Computed values

In₂Al₄P₃As₃ (P3m1)
functional: mBEEF
formation energy: -0.55 eV atom⁻¹

Nb₃CN₂ (P-62m)
functional: PET-OMAD-S (machine-learned potential)
formation energy: -1.03 eV atom⁻¹